Simulation summary

Q: What does r²SCAN+rVV10 give for BaCl8Sr3 (I4/mmm, No. 139)?
A: The principal EFG component V_zz at the Ba site is 0.00 ×10²¹ V/m², the principal EFG component V_zz at the Cl site is -1.02 ×10²¹ V/m², the EFG asymmetry (Cl) is 0.18, the modulus of the chlorine nuclear quadrupole coupling e²Qq/h is 2.01 MHz and the highest nuclear quadrupole resonance frequency of chlorine is 1.01 MHz.

Q: What does r²SCAN+rVV10 give for Ca3Y3MgSe8 (R-3m)?
A: The principal EFG component V_zz at the Ca site is 0.66 ×10²¹ V/m², the EFG asymmetry (Ca) is 0.72, the modulus of the calcium nuclear quadrupole coupling e²Qq/h is 0.649 MHz, the highest nuclear quadrupole resonance frequency of calcium is 0.131 MHz, the principal EFG component V_zz at the Y site is 2.45 ×10²¹ V/m² and the EFG asymmetry (Y) is 0.43.

Q: What does DFT-r2SCAN give for Al2Co2Mn2NiRh (P-4m2, No. 115)?
A: The principal EFG component V_zz at the Mn site is -1.17 ×10²¹ V/m², the EFG asymmetry (Mn) is 0.95, the modulus of the manganese nuclear quadrupole coupling e²Qq/h is 9.30 MHz, the highest nuclear quadrupole resonance frequency of manganese is 2.48 MHz, the principal EFG component V_zz at the Ni site is 0.06 ×10²¹ V/m² and the EFG asymmetry (Ni) is 0.00.

Q: What does DFT-r2SCAN give for AlMg3Sb3 (Pnma, No. 62)?
A: The principal EFG component V_zz at the Al site is 0.72 ×10²¹ V/m², the EFG asymmetry (Al) is 0.14, the modulus of the aluminum nuclear quadrupole coupling e²Qq/h is 2.54 MHz and the highest nuclear quadrupole resonance frequency of aluminum is 0.760 MHz.

Task: estimate the r²SCAN+rVV10 result for Rb3K4O2I3 (Immm).
Answer: principal EFG component V_zz at the O site -0.97 ×10²¹ V/m², EFG asymmetry (O) 0.22, modulus of the oxygen nuclear quadrupole coupling e²Qq/h 0.600 MHz and highest nuclear quadrupole resonance frequency of oxygen 0.178 MHz

Task: estimate the r²SCAN+U result for Br6In2RbU (R3, No. 146).
Answer: principal EFG component V_zz at the Rb site 1.95 ×10²¹ V/m², EFG asymmetry (Rb) 0.00, modulus of the rubidium nuclear quadrupole coupling e²Qq/h 6.29 MHz and highest nuclear quadrupole resonance frequency of rubidium 3.14 MHz

Task: estimate the r²SCAN+U result for orthorhombic perovskite O3PuSr.
Answer: principal EFG component V_zz at the Sr site -5.78 ×10²¹ V/m², EFG asymmetry (Sr) 0.44, modulus of the strontium nuclear quadrupole coupling e²Qq/h 42.6 MHz and highest nuclear quadrupole resonance frequency of strontium 6.99 MHz

Task: estimate the DFT-r2SCAN result for Sc2Pd2Bi (P4/mbm).
Answer: principal EFG component V_zz at the Sc site 3.62 ×10²¹ V/m², EFG asymmetry (Sc) 0.73, modulus of the scandium nuclear quadrupole coupling e²Qq/h 19.3 MHz, highest nuclear quadrupole resonance frequency of scandium 3.89 MHz, principal EFG component V_zz at the Pd site -7.05 ×10²¹ V/m² and EFG asymmetry (Pd) 0.40

Task: estimate the DFT-r2SCAN result for Y2CoGaC (P4/mmm).
Answer: principal EFG component V_zz at the Y site -13.3 ×10²¹ V/m², EFG asymmetry (Y) 0.29, principal EFG component V_zz at the Co site -10.6 ×10²¹ V/m², EFG asymmetry (Co) 0.00, modulus of the cobalt nuclear quadrupole coupling e²Qq/h 107 MHz and highest nuclear quadrupole resonance frequency of cobalt 23.0 MHz

Q: What does r²SCAN+rVV10 give for Br6Rb2Se (Fm-3m, No. 225)?
A: The principal EFG component V_zz at the Rb site is 0.00 ×10²¹ V/m², the principal EFG component V_zz at the Se site is 0.00 ×10²¹ V/m², the principal EFG component V_zz at the Br site is 47.0 ×10²¹ V/m², the EFG asymmetry (Br) is 0.00, the modulus of the bromine nuclear quadrupole coupling e²Qq/h is 351 MHz and the highest nuclear quadrupole resonance frequency of bromine is 175 MHz.

Q: What does DFT-r2SCAN give for CrFe2Mn5 (I4/mmm, No. 139)?
A: The principal EFG component V_zz at the Cr site is 0.12 ×10²¹ V/m², the EFG asymmetry (Cr) is 0.00, the modulus of the chromium nuclear quadrupole coupling e²Qq/h is 0.436 MHz, the highest nuclear quadrupole resonance frequency of chromium is 0.218 MHz, the principal EFG component V_zz at the Fe site is -7.48 ×10²¹ V/m² and the EFG asymmetry (Fe) is 0.38.

Task: estimate the r²SCAN+rVV10 result for Cl8Sn3Tl2 (C2/m, No. 12).
Answer: principal EFG component V_zz at the Tl site -5.00 ×10²¹ V/m² and EFG asymmetry (Tl) 0.65

Q: What does DFT-r2SCAN give for CeK2O6U (Fm-3m, No. 225)?
A: The principal EFG component V_zz at the K site is 0.00 ×10²¹ V/m², the principal EFG component V_zz at the Ce site is 0.00 ×10²¹ V/m², the principal EFG component V_zz at the U site is 0.00 ×10²¹ V/m², the principal EFG component V_zz at the O site is 1.59 ×10²¹ V/m², the EFG asymmetry (O) is 0.00 and the modulus of the oxygen nuclear quadrupole coupling e²Qq/h is 0.985 MHz.

Q: What does DFT-r2SCAN give for BiGa(SeO3)3 (P212121)?
A: The principal EFG component V_zz at the Bi site is -27.9 ×10²¹ V/m², the EFG asymmetry (Bi) is 0.39, the modulus of the bismuth nuclear quadrupole coupling e²Qq/h is 285 MHz, the highest nuclear quadrupole resonance frequency of bismuth is 46.9 MHz, the principal EFG component V_zz at the Ga site is -4.02 ×10²¹ V/m² and the EFG asymmetry (Ga) is 0.12.

Q: What does DFT-r2SCAN give for Fe6GeMn6Si3 (R-3m, No. 166)?
A: The principal EFG component V_zz at the Ge site is 0.24 ×10²¹ V/m², the EFG asymmetry (Ge) is 0.00, the modulus of the germanium nuclear quadrupole coupling e²Qq/h is 1.14 MHz and the highest nuclear quadrupole resonance frequency of germanium is 0.191 MHz.

Q: What does DFT-r2SCAN give for Ag2AsO6V (P-1, No. 2)?
A: The principal EFG component V_zz at the V site is -4.36 ×10²¹ V/m², the EFG asymmetry (V) is 0.26, the modulus of the vanadium nuclear quadrupole coupling e²Qq/h is 5.49 MHz, the highest nuclear quadrupole resonance frequency of vanadium is 1.17 MHz, the principal EFG component V_zz at the As site is -2.02 ×10²¹ V/m² and the EFG asymmetry (As) is 0.80.

Q: What does DFT-r2SCAN give for Al4YZn (Cmcm, No. 63)?
A: The principal EFG component V_zz at the Y site is 2.79 ×10²¹ V/m², the EFG asymmetry (Y) is 0.34, the principal EFG component V_zz at the Zn site is 1.34 ×10²¹ V/m², the EFG asymmetry (Zn) is 0.70, the modulus of the zinc nuclear quadrupole coupling e²Qq/h is 3.95 MHz and the highest nuclear quadrupole resonance frequency of zinc is 1.10 MHz.

Q: What does r²SCAN+U give for KMnF3 (I4/mcm)?
A: The principal EFG component V_zz at the K site is -0.81 ×10²¹ V/m², the EFG asymmetry (K) is 0.00, the modulus of the potassium nuclear quadrupole coupling e²Qq/h is 1.18 MHz, the highest nuclear quadrupole resonance frequency of potassium is 0.592 MHz, the principal EFG component V_zz at the Mn site is 0.25 ×10²¹ V/m² and the EFG asymmetry (Mn) is 0.00.

Q: What does DFT-r2SCAN give for ZrAu2Zn2 (Cmcm)?
A: The principal EFG component V_zz at the Zr site is -2.43 ×10²¹ V/m², the EFG asymmetry (Zr) is 0.02, the modulus of the zirconium nuclear quadrupole coupling e²Qq/h is 10.3 MHz and the highest nuclear quadrupole resonance frequency of zirconium is 3.10 MHz.

Q: What does r²SCAN+U give for CrIrO4 (I41md)?
A: The principal EFG component V_zz at the Cr site is 3.30 ×10²¹ V/m², the EFG asymmetry (Cr) is 0.25, the modulus of the chromium nuclear quadrupole coupling e²Qq/h is 12.0 MHz and the highest nuclear quadrupole resonance frequency of chromium is 6.05 MHz.

Q: What does DFT-r2SCAN give for KAgC2 (P4/mmm)?
A: The principal EFG component V_zz at the K site is 4.28 ×10²¹ V/m², the EFG asymmetry (K) is 0.00, the modulus of the potassium nuclear quadrupole coupling e²Qq/h is 6.24 MHz, the highest nuclear quadrupole resonance frequency of potassium is 3.12 MHz, the principal EFG component V_zz at the Ag site is -38.6 ×10²¹ V/m² and the EFG asymmetry (Ag) is 0.00.

Task: estimate the r²SCAN+rVV10 result for PbRb2S4Sn2 (C2/m, No. 12).
Answer: principal EFG component V_zz at the Sn site -13.5 ×10²¹ V/m² and EFG asymmetry (Sn) 0.02

Q: What does r²SCAN+U give for F6NaNiTl (P-31c, No. 163)?
A: The principal EFG component V_zz at the Na site is 0.27 ×10²¹ V/m², the EFG asymmetry (Na) is 0.00, the modulus of the sodium nuclear quadrupole coupling e²Qq/h is 0.673 MHz, the highest nuclear quadrupole resonance frequency of sodium is 0.336 MHz, the principal EFG component V_zz at the Tl site is 15.4 ×10²¹ V/m² and the EFG asymmetry (Tl) is 0.00.

Q: What does r²SCAN+rVV10 give for SbTeY2 (R3m, No. 160)?
A: The principal EFG component V_zz at the Sb site is 2.57 ×10²¹ V/m², the EFG asymmetry (Sb) is 0.00, the modulus of the antimony nuclear quadrupole coupling e²Qq/h is 33.8 MHz, the highest nuclear quadrupole resonance frequency of antimony is 10.1 MHz, the principal EFG component V_zz at the Te site is 0.90 ×10²¹ V/m² and the EFG asymmetry (Te) is 0.00.